{"compound": "MoIr3Al2", "space_group": "P4/mmm", "system": "(101) surface, 13.8 Å film", "method": "GGA-PBEsol", "surface energy [J/m²]": 2.92}
{"compound": "TiRu6Al5 (010)", "space_group": "No. 65", "system": "6.3 Å thin film", "method": "PET-MAD-S 1.6 (machine-learned potential)", "surface energy [J/m²]": 2.38}
{"compound": "IrCu (110)", "space_group": "No. 129", "system": "7.7 Å thin film", "method": "GGA-PBEsol", "surface energy [J/m²]": 2.81}
{"compound": "Sr2Mn3As2O2 (100)", "space_group": "No. 139", "system": "3.9 Å thin film", "method": "PET-OMat-S (machine-learned potential)", "surface energy [J/m²]": 0.79}
{"compound": "corundum-type In2O3 (0001)", "space_group": "No. 167", "system": "7.3 Å thin film", "method": "HSE", "surface energy [J/m²]": 1.17}
{"compound": "Ti5TaRu6 (001)", "space_group": "No. 71", "system": "19.5 Å thin film", "method": "HISS", "remark": "doubtful: it includes the strain energy of another functional's geometry", "surface energy [J/m²]": 3.06}
{"compound": "Mg2Ir3Sb (10-10)", "space_group": "No. 164", "system": "3.8 Å thin film", "method": "r2SCAN+SOC", "remark": "doubtful: it includes the strain energy of another functional's geometry", "surface energy [J/m²]": 1.76}
{"compound": "Y5Bi4Se (100)", "space_group": "No. 87", "system": "9.7 Å thin film", "method": "vdW-DF-cx", "remark": "doubtful: it includes the strain energy of another functional's geometry", "surface energy [J/m²]": 0.97}
{"compound": "HgSn3SbAs (100)", "space_group": "No. 11", "system": "8.7 Å thin film", "method": "BEEF-vdW", "remark": "doubtful: it includes the strain energy of another functional's geometry", "surface energy [J/m²]": 0.23}
{"compound": "Mg3YSc3 (0001)", "space_group": "No. 176", "system": "7.8 Å thin film", "method": "r²SCAN", "surface energy [J/m²]": 1.08}
{"compound": "PdNi3", "space_group": "R-3m", "system": "(10-10) surface, 4.4 Å film", "method": "SOGGA", "remark": "doubtful: it includes the strain energy of another functional's geometry", "surface energy [J/m²]": 2.38}
{"compound": "ordered Sc0.5Ga0.5N (010)", "space_group": "No. 8", "system": "5.1 Å thin film", "method": "CHGNet 0.3.0 (machine-learned potential)", "surface energy [J/m²]": 0.90}
{"compound": "CaAuSb (10-10)", "space_group": "No. 186", "system": "8.1 Å thin film", "method": "r²SCAN", "surface energy [J/m²]": 0.80}
{"compound": "Fe2Co2Pd (110)", "space_group": "No. 139", "system": "7.9 Å thin film", "method": "EAM (force field)", "surface energy [J/m²]": 1.72}
{"compound": "Co2Pt2NiAl (010)", "space_group": "No. 12", "system": "7.4 Å thin film", "method": "MS-B86bl", "remark": "doubtful: it includes the strain energy of another functional's geometry", "surface energy [J/m²]": 2.05}
{"compound": "Nb4SbSe8 (001)", "space_group": "No. 216", "system": "15.8 Å thin film", "method": "vdW-DF2", "remark": "doubtful: it includes the strain energy of another functional's geometry", "surface energy [J/m²]": 0.19}
{"compound": "SrTl3 (111)", "space_group": "No. 221", "system": "16.9 Å thin film", "method": "GGA-PBEsol", "surface energy [J/m²]": 0.48}
{"compound": "CdSn4Te5 (100)", "space_group": "No. 87", "system": "9.8 Å thin film", "method": "MS1", "remark": "doubtful: it includes the strain energy of another functional's geometry", "surface energy [J/m²]": 0.24}
{"compound": "YB2C2 (101)", "space_group": "No. 140", "system": "8.5 Å thin film", "method": "HSE", "remark": "doubtful: it includes the strain energy of another functional's geometry", "surface energy [J/m²]": 1.77}
{"compound": "Hf2Zr2CN (100)", "space_group": "No. 65", "system": "15.1 Å thin film", "method": "HSE", "remark": "doubtful: it includes the strain energy of another functional's geometry", "surface energy [J/m²]": 2.21}
{"compound": "MgAg2SiS4", "space_group": "I-42m", "system": "(100) surface, 13.7 Å film", "method": "GGA-PBEsol", "surface energy [J/m²]": 0.77}
{"compound": "MgSc2Hf (11-20)", "space_group": "No. 166", "system": "11.1 Å thin film", "method": "r2SCAN+SOC", "surface energy [J/m²]": 1.39}
{"compound": "ordered W0.5Mo0.5Si (110)", "space_group": "No. 99", "system": "6.7 Å thin film", "method": "GGA-PBEsol", "surface energy [J/m²]": 2.45}
{"compound": "Mg7Sn (100)", "space_group": "No. 139", "system": "11.2 Å thin film", "method": "vdW-DF-cx", "remark": "doubtful: it includes the strain energy of another functional's geometry", "surface energy [J/m²]": 0.84}